* wurtzite GaN [P63mc], Ca on Ga's site next to Mn on Ga's site, charge +1, spin 1, about Cs symmetry, nucleus: Ga with 4 N at 1.92 to 2.03 Å, 3.2 Å from the atom with the most spin, mean of 2 alike: PBEsol on HSE06 geometries (remark: the isotropic part lacks core polarization) ⁶⁹Ga isotropic hyperfine coupling 29.8 MHz, ⁶⁹Ga anisotropic hyperfine parameter b (A∥ = a + 2b) 2.55 MHz
* amorphous oxide of Ga and Zn in the atomic ratio 5:1, Ga atom (bonded to 5 O; to 6 O without the defect; 3.93 Å from the defect) at an O vacancy (charge 0; the missing O was bonded to 1 Ga and 2 Zn; nearest metals Ga at 1.5 Å, Zn at 1.6 Å, Zn at 2.5 Å, Ga at 3.2 Å and Ga at 3.5 Å): r2SCAN (remark: such values missed their lab check; a learned potential made the glass) C_Q (e²qQ/h) of ⁷¹Ga -21.0 MHz, η (EFG) 0.35
* hydroxylated monoclinic HfO2(-111), with 2.3 terminal OH and 2.3 bridging OH per nm², surface Hf atom (bonded to 6 O, and to N of the adsorbate; 1.5 Å below the adsorbate-free surface's top heavy atom; one of 2 alike) beside the adsorbed product of the step O-H* + W(NtBu)2(NMe2)2 → O-W(NtBu)2(NMe2)* + HNMe2, coverage 0.76 per nm²: r2SCAN ΔSCF on r2SCAN+rVV10 geometries (remark: its lab check passed, but had no case like this; the product may have lower forms; less sure for a transition metal in a compound) hafnium 4f7/2 core-electron binding energy shift (ΔCEBE) from the same level in the substrate 0.01 eV, Hf 4f7/2 initial-state shift vs. the substrate line 0.06 eV, core-hole screening contribution to the Hf 4f7/2 BE shift relative to the substrate signal -0.05 eV
* rutile SnO2 [P42/mnm], Re on Sn's site, net spin 2 μB at charge +1 and 3 μB at charge 0: HISS (remark: such values missed their lab check) vertical emission energy for radiative electron capture at charge state +1 0.18 eV, Franck-Condon photoionization energy for electron release from charge 0 2.20 eV, vertical luminescence energy for valence-band hole capture, initial defect charge 0 1.85 eV, vertical optical transition energy for hole ionization at q = +1 3.87 eV
* NH₂O⁻-mediated Si–Ge bond scission in the SiGe model cluster SiH₃-GeH₃ in water, 3 added explicit waters, c(etchant) = 1 mol/L, along the associative path: ωB97M-V/SMD//B3LYP-D4 (remark: this method missed its lab check; ωB97M-V's barriers for Ge and SiGe are far above those from measured etch rates) ΔG‡ at 25 °C (maximum rise in G from the reactants or any prior minimum) 44.4 kJ mol⁻¹, lg(k/s⁻¹) per bond from Eyring theory at 25 °C and c(etchant) = 1 mol/L 5.0, decimal logarithm of the second-order Eyring rate coefficient per bond in dm³ mol⁻¹ s⁻¹ at 25 °C and infinite dilution 5.0
* activated complex in the gas-phase protolytic reaction NbBr₅ + CH₃CH(CH₃)OH → Nb(CH₃CH(CH₃)O)Br₄ + HBr, singlet-state reaction: ωB97X-D3(BJ) H···Br separation in the nascent bond 1.57 Å, Mayer bond order (MBO) of the H–Br bond being formed 0.66
* Ru(0001)/Ti(0001) coincidence interface with a solute Mn atom, most stable site, one solute atom per 1.01 nm², matched at 16:13 surface cells, rotated by 13.9°, Ti strained by 2.2% and 2.2%: r2SCAN (remark: an idealized interface, with no sites tried inside the Ti) distance from the Mn solute to the nearest Ru atom 2.62 Å, Bader charge on the Mn solute atom 0.72 e, Hirshfeld magnetic moment of the manganese solute 3.26 μB, Mn solute Voronoi volume 13.6 Å3
* amorphous oxide of In and Ga in the atomic ratio 1:1, O atom (bonded to 4 In; to 2 In and 1 Ga without the defect; 2.53 Å from the defect) at interstitial H (charge -1; as H on metal; nearest metals Ga at 1.8 Å, In at 1.9 Å, In at 3.0 Å, In at 3.6 Å and In at 3.7 Å): r2SCAN (remark: not checked against measurements; a learned potential made the glass; usually not the lowest form at this charge; includes a lasting rearrangement of the glass; without the cell's charged background, about 0.2 eV higher per unit of positive charge; with the core hole its sign may differ) initial-state contribution to the O 1s binding energy shift from the average over O atoms in the defect-free film -0.69 eV, O 1s binding energy shift without final-state effects, relative to the same atom in the absence of the defect -0.42 eV
* the aqueous cleavage of the Ge-O bond of Ge(OGeH3)2(OH)-OGeH3 (a cluster model of GeO2) by water, 3 further explicit waters, in pure water, associative path: ωB97M-V/C-PCM//B3LYP-D4 (remark: this method missed its lab check; the change with temperature is unreliable) base-10 logarithm of the per-bond Eyring rate (s⁻¹) in neat water at 80 °C 2.3, base-10 logarithm of the per-bond Eyring rate (s⁻¹) in neat water at 160 °C 2.4
* amorphous 10:1:1 indium-gallium-zinc oxide, O atom (of a hydroxyl; neighbours In at 2.08 Å (which has 3 O), In at 2.21 Å (6 O), In at 2.43 Å (5 O); H at 1.017 Å; 1.02 Å from the defect) at interstitial H (charge -1; as a hydroxyl; nearest metals In at 2.6 Å, In at 2.6 Å, In at 2.7 Å, In at 2.8 Å and In at 3.1 Å): r2SCAN (remark: not checked against measurements; a learned potential made the glass; it may ionize in a larger cell; metals trap two of the electrons, and in HSE06 such forms are almost never as stable as charge +1; without the cell's charged background, about 0.2 eV higher per unit of positive charge; with the core hole its sign may differ) initial-state contribution to the O 1s binding energy shift from the average over O atoms in the defect-free film 0.64 eV, O 1s binding energy shift without final-state effects, relative to the same atom in the absence of the defect 1.10 eV
* Si2CN4 [Aea2], S on N's site, on the 8b site with 1 C neighbours at a mean 1.21 Å: r2SCAN with HSE06 band edges (remark: the carriers may be the host's own; a charge may not be stable; the host's gap may be too narrow; this method missed its lab check) E(-1/-2) - E_VBM 4.96 eV, E_CBM - E(-1/-2) 0.82 eV
* amorphous oxide of Ga and Zn in the atomic ratio 1:1, O atom (bonded to 2 Ga and 1 Zn; 3.16 Å from the defect) at an O vacancy (charge +2; the missing O was bonded to 2 Ga and 1 Zn; nearest metals Zn at 2.5 Å, Ga at 2.9 Å, Ga at 2.9 Å, Zn at 2.9 Å and Ga at 3.1 Å): r2SCAN (remark: such values missed their lab check; a learned potential made the glass; includes a lasting rearrangement of the glass) C_Q(¹⁷O) 5.35 MHz, η (EFG) 0.60